DFT results

HSEsol predicts that FeSi2 [Cmce] has a heat of formation of -0.18 eV/atom. In experiments on it, the formation enthalpy is -81.17 kJ/mol, or -0.2804 eV/atom (beta-lebanite).